HfV2F8 (#12), temp. 300 K by r2SCAN+U -> phonon thermal conductivity along the a axis 3.8 W/(m K), lattice thermal conductivity along the b axis 6.1 W/(m K), lattice thermal conductivity along [001] 5.0 W/(m K)
Mg6ZrO8 (#225) by r²SCAN (remark: without LO-TO splitting) -> top zone-centre optical mode 689 1/cm
Sn3GeO5 (#4) by r²SCAN (remark: signs depend on the cell's orientation) -> piezoelectric modulus e34 -0.69 C m⁻², piezoelectric modulus e36 0.17 C m⁻²
costibite CoSbS by r²SCAN -> Co–S nearest-neighbor distance 2.29 angstrom, Co–Sb nearest-neighbor distance 2.47 angstrom
γ-Si3N4 by r²SCAN -> highest phonon frequency ω_max 1054 1/cm, maximum longitudinal phonon frequency at the Gamma point 1054 1/cm, mean vibrational frequency 611 1/cm, Debye characteristic temperature from the first moment of the phonon spectrum 1173 K, largest phonon band gap 0 1/cm, zero-point energy 113.7 meV per atom; vs experiment: Si3N4 (phase not stated): Debye temperature = 1248 K
Ba2RhNbO6 (#194), temp. 300 K by r²SCAN -> phonon thermal conductivity along the a axis 4.7 W/(m K), lattice thermal conductivity along the b axis 4.7 W/(m K), lattice thermal conductivity along [001] 4.6 W/(m K)
Ruddlesden-Popper Ba2PbO4, holes by r2SCAN with spin–orbit coupling -> Seebeck coefficient α for a doping density of 1e+18/cm³ at 300 K 753 μV K⁻¹, Seebeck coefficient α for a doping density of 1e+19/cm³ at 300 K 555 μV K⁻¹, Seebeck coefficient α for a doping density of 1e+20/cm³ at 300 K 358 μV K⁻¹, Seebeck coefficient α for a doping density of 1e+21/cm³ at 300 K 171 μV K⁻¹
NpOCl4 (#87) by r2SCAN+rVV10 -> √⟨u_c²⟩ of Np at 298 K 0.070 angstrom, rms displacement of Np perpendicular to c at 298 K 0.135 angstrom, √⟨u_c²⟩ of O at 298 K 0.084 angstrom, rms displacement of O perpendicular to c at 298 K 0.184 angstrom, √⟨u_c²⟩ of Cl at 298 K 0.187 angstrom, rms displacement of Cl perpendicular to c at 298 K 0.169 angstrom
Sc5SiS4 (I4/m) by r²SCAN -> dω_max/dP 5.5 cm-1/GPa, Grueneisen coefficient of the highest-lying vibrational mode 1.37, lowest Grüneisen parameter among modes from 50 cm-1 upward 0.3, bulk modulus 97 GPa
SrZrSi2O7 (P21/c) by r²SCAN -> mean on-site force constant Φii of Sr 98 N/m, mean on-site force constant Φii of Zr 381 N/m, mean on-site force constant Φii of Si 744 N/m, mean on-site force constant Φii of O 305 N/m
PtSnSe4 (#12), holes by r2SCAN with spin–orbit coupling (remark: The undoped crystal's own electrons and holes change the coefficient by 10 μV/K or more up to 10¹⁹ per cm³ at 900 K, and the second set's often at heavier doping and lower temperature too. Those values hang on the gap, and on giving electrons and holes the same relaxation time. r2SCAN usually makes a gap too narrow. HSE06 gives these bands a gap of 0.99 eV) -> Seebeck coefficient α for a doping density of 1e+18/cm³ at 300 K 413 μV K⁻¹, Seebeck coefficient α for a doping density of 1e+19/cm³ at 300 K 222 μV K⁻¹, Seebeck coefficient α for a doping density of 1e+20/cm³ at 300 K 75 μV K⁻¹, Seebeck coefficient α for a doping density of 1e+21/cm³ at 300 K 30 μV K⁻¹
SrTi2O5 (#5), holes by r2SCAN with spin–orbit coupling -> Seebeck coefficient α for a doping density of 1e+18/cm³ at 600 K 730 μV K⁻¹, Seebeck coefficient α for a doping density of 1e+19/cm³ at 600 K 532 μV K⁻¹, Seebeck coefficient α for a doping density of 1e+20/cm³ at 600 K 332 μV K⁻¹, Seebeck coefficient α for a doping density of 1e+21/cm³ at 600 K 126 μV K⁻¹